Computed values

Compound & Space group & Functional & Formation energy per atom [eV atom⁻¹] \\
\hline
CsGa25Ge23Te24 & R3, no. 146 & r²SCAN+rVV10 & -0.3 \\
CaWMoO7 & P1 & DFT-r2SCAN & -2.5 \\